DFT results

1. non-crystalline Ga-Zn oxide of metal composition Ga:Zn = 1:5, Zn atom (bonded to 4 O; 2.89 Å from the defect) at interstitial H (charge -1; as H on metal; nearest metals Zn at 1.8 Å, Zn at 1.8 Å, Zn at 2.6 Å, Zn at 2.8 Å and Zn at 2.8 Å): LAK on r²SCAN geometries (remark: such values missed their lab check; a learned potential made the glass; usually not the lowest form at this charge) ⁶⁷Zn quadrupolar coupling constant C_Q 19.5 MHz
2. amorphous In-Ga-Zn-O (In:Ga:Zn = 1:3:6), Zn atom (bonded to 4 O at 1.91 to 2.00 Å), defect-free, quenched sample 6: DFT-r2SCAN (remark: such values missed their lab check; a learned potential made the glass; the sign means little, as η is near 1) ⁶⁷Zn quadrupolar coupling constant C_Q -11.8 MHz, electric field gradient asymmetry parameter 0.92
3. non-crystalline In-Zn oxide of metal composition In:Zn = 1:2, Zn atom (bonded to 4 O; 2.09 Å from the defect) at an O vacancy holding one H (charge +1; as H on metal; the missing O was bonded to 5 Zn; nearest metals Zn at 1.9 Å, Zn at 2.0 Å, Zn at 2.1 Å, Zn at 2.4 Å and Zn at 2.5 Å): HSE06 on r²SCAN geometries (remark: such values missed their lab check; a learned potential made the glass) ⁶⁷Zn quadrupolar coupling constant C_Q 23.2 MHz
4. non-crystalline Ga-Zn oxide of metal composition Ga:Zn = 1:2, Zn atom (bonded to 4 O; 3.97 Å from the defect) at an O vacancy holding two H (charge +2; as one H on metal and a hydroxyl; the missing O was bonded to 4 Zn; nearest metals Zn at 1.8 Å, Zn at 1.9 Å, Zn at 2.1 Å, Zn at 2.4 Å and Zn at 3.4 Å): DFT-r2SCAN (remark: such values missed their lab check; a learned potential made the glass) ⁶⁷Zn quadrupolar coupling constant C_Q 35.1 MHz, electric field gradient asymmetry parameter 0.30